Calculated properties

a Ge vacancy near the interface of SiO2 on Si0.5Ge0.5(001) strained to Si, 3.3 Å into the Si0.5Ge0.5 from interface 2, at a site bonded to 2 Ge + 2 Si / HSE06 (remark: one site in one model; shallow levels aren't counted; a nearby site is lower; a lower state of another sort isn't counted) / thermodynamically stable charge state for EF at the Si₀.₅Ge₀.₅ valence band maximum 0.00 e / lowest-energy charge state with the Fermi level at the Si₀.₅Ge₀.₅ CBM -1 e
near-interface Ge vacancy, HfO₂/SiO₂ on (001) Si₀.₅Ge₀.₅ strained to the Si lattice, distance into Si₀.₅Ge₀.₅ from interface 1 of 1.7 Å, interface 1 being the upper (001) face of Si₀.₅Ge₀.₅ against SiO₂, neighbours 4 Si / r²SCAN (remark: one site in one model; shallow levels aren't counted; includes a wider rearrangement of the stack) / thermodynamically stable charge state for EF at the Si₀.₅Ge₀.₅ valence band maximum 0.00 e / lowest-energy charge state with the Fermi level at the Si₀.₅Ge₀.₅ CBM -1 e